{"compound": "TaSi2 (tantalum disilicide)", "space_group": "P6_222, No. 180", "system": "Be solute, element-rich limits at μi = μi(pure element) or where a vacancy formation energy reaches zero, other compounds neglected", "method": "RPBE on r2SCAN geometries", "remark": "not checked against measurements", "equilibrium interstitial diffusion activation energy Q in the Ta-rich limit, measured from its lowest-energy site [eV]": 3.65, "equilibrium interstitial diffusion activation energy Q in the Si-rich limit, measured from its lowest-energy site [eV]": 2.98}
{"compound": "gas-phase ion-pair formation e⁻ + Sn(OH)(Me-amd) → Sn(OH)⁺ + Me-amd⁻ + e⁻", "system": "Me-amd: N,N'-dimethylacetamidinato", "method": "CCSD(T)//ωB97X-D3(BJ)", "remark": "not checked against measurements", "0 K thermochemical threshold energy [eV]": 8.55}
{"compound": "amorphous In-Ga-O with In:Ga = 1:5", "system": "In atom (with a share of the trapped electrons; neighbours O at 2.18, 2.19, 2.19, 2.21 and 2.53 Å; nearest metal In at 2.86 Å; 3.7 Å from the defect) at interstitial H (charge -1; as a hydroxyl; nearest metals Ga at 2.5 Å, Ga at 2.6 Å, Ga at 2.8 Å, Ga at 3.0 Å and Ga at 3.2 Å)", "method": "r2SCAN ΔSCF", "remark": "not checked against measurements; a learned potential made the glass; metals trap two of the electrons, and in HSE06 such forms are almost never as stable as charge +1; includes a lasting rearrangement of the glass; without the cell's charged background, about 0.2 eV higher per unit of positive charge", "In 3d chemical shift in binding energy, referenced to the average of all In sites in the defect-free film [eV]": -0.33}
{"compound": "monoclinic HfO2", "space_group": "P21/c", "system": "Sn on Hf's site next to interstitial Cu, in its lowest form at each charge", "method": "DD-r2SCAN", "remark": "the supercell may bias an open shell's anisotropy; not checked against measurements", "slope of defect formation energy vs. (001) biaxial tensile strain, charge state +2, Fermi level at VBM [meV/%]": -91, "strain coefficient of the formation energy for uniaxial stress along [100], tension positive, charge state q = +2, EF = VBM [meV/%]": -21}
{"compound": "diffusion of the interstitial B along the Σ11 (113)[1-10] symmetric tilt grain boundary in fluorite CoSi2", "method": "RPBE", "remark": "not checked against measurements", "ΔEm ([1-10]) [eV]": 1.37}
{"compound": "initially bare 4H-SiC(11-20), after adsorbing 3.7 HF per nm²", "system": "removal of one surface atom as SiF(g), 1.07 nm² cell", "method": "rev-vdW-DF2//r2SCAN+rVV10", "remark": "not checked against measurements; an upper bound", "ΔE_removal at the most favorable site found, with any ligands drawn from the surface [eV]": 8.95}
{"compound": "C", "space_group": "Fd-3m", "system": "Ni on C's site, charge +2, no free-carrier scattering", "method": "r2SCAN + T-matrix and Boltzmann transport", "remark": "this method missed its lab check on dopants that give free carriers", "phononic thermal conductivity at 300 K with 1 × 10¹⁷ defects per cubic centimeter [W/m-K]": 2320, "phonon heat conductivity for 1 × 10¹⁸ defects per cubic centimetre at 300 K [W/m-K]": 2180, "κph (T = 300 K, n_def = 1 × 10¹⁹ cm⁻³) [W/m-K]": 1580, "300 K lattice thermal conductivity at a defect density of 1E20 cm-3 [W/m-K]": 609}
{"compound": "gaseous NbF4(NHtBu)", "system": "name: (tert-butylamido)tetrafluoroniobium", "method": "G0W0@ωB97X-D3(BJ)//ωB97X-D3(BJ)", "remark": "not checked against measurements", "IE of occupied level 7, numbered from the top with degenerate levels merged [eV]": 14.2, "IE of occupied level 8, numbered from the top with degenerate levels merged [eV]": 14.4, "IE of occupied level 9, numbered from the top with degenerate levels merged [eV]": 14.7, "IE of occupied level 10, numbered from the top with degenerate levels merged [eV]": 14.7, "IE of occupied level 11, numbered from the top with degenerate levels merged [eV]": 15.0, "IE of occupied level 12, numbered from the top with degenerate levels merged [eV]": 15.1}